{"compound": "Ta3NbSb4O4", "space_group": "P1, No. 1", "method": "DFT (PBEsol)", "theoretical density [g/cc]": 9.405, "average nearest-neighbor distance [Å]": 2.268, "lattice parameter a [Å]": 5.567, "lattice parameter b [Å]": 6.123, "lattice parameter c [Å]": 6.208, "average of the 4 shortest interatomic distances from the Sb site [Å]": 2.933}
{"compound": "YSnN2", "space_group": "R-3m, No. 166", "method": "r2SCAN meta-GGA", "theoretical density [g/cc]": 6.709, "average nearest-neighbor distance [Å]": 2.424, "lattice parameter a [Å]": 3.452, "lattice parameter c [Å]": 16.95, "average of the 6 shortest interatomic distances from the Sn site [Å]": 2.482}
{"compound": "SrSnCl6", "space_group": "Fm-3m, No. 225", "method": "HSE06 hybrid DFT", "theoretical density [g/cc]": 2.300, "average nearest-neighbor distance [Å]": 2.493, "lattice parameter a [Å]": 10.66, "average distance from the Cl site to its first coordination shell [Å]": 2.436}
{"compound": "RbKLiP", "space_group": "P63mc", "method": "DFT (PBEsol)", "theoretical density [g/cc]": 2.135, "average nearest-neighbor distance [Å]": 2.999, "lattice parameter a [Å]": 4.706, "lattice parameter c [Å]": 13.17, "average of the 3 shortest interatomic distances from the Li site [Å]": 2.717}
{"compound": "MgZr2C", "space_group": "R-3m, No. 166", "method": "r2SCAN meta-GGA", "theoretical density [g/cc]": 4.815, "average nearest-neighbor distance [Å]": 2.544, "lattice parameter a [Å]": 3.326, "lattice parameter c [Å]": 23.62, "average of the 3 shortest interatomic distances from the Zr site [Å]": 2.291}
{"compound": "PtAuIn2", "space_group": "P-3m1", "method": "r2SCAN meta-GGA", "theoretical density [g/cc]": 12.08, "average nearest-neighbor distance [Å]": 2.744, "lattice parameter a [Å]": 4.250, "lattice parameter c [Å]": 5.466, "average of the 8 shortest interatomic distances from the Pt site [Å]": 2.750}
{"compound": "CdSnGeZnO4", "space_group": "Pm, No. 6", "method": "HSE06 hybrid DFT", "theoretical density [g/cc]": 6.043, "average nearest-neighbor distance [Å]": 1.999, "lattice parameter a [Å]": 4.809, "lattice parameter b [Å]": 3.173, "lattice parameter c [Å]": 7.804, "interaxial angle β in the conventional cell [deg]": 91.75}
{"compound": "ordered Cs0.25Rb0.75Br2", "space_group": "Cm, No. 8", "method": "HSE06 hybrid DFT", "theoretical density [g/cc]": 3.213, "average nearest-neighbor distance [Å]": 2.948, "lattice parameter a [Å]": 19.61, "lattice parameter b [Å]": 6.592, "lattice parameter c [Å]": 9.139, "interaxial angle β in the conventional cell [deg]": 115.9}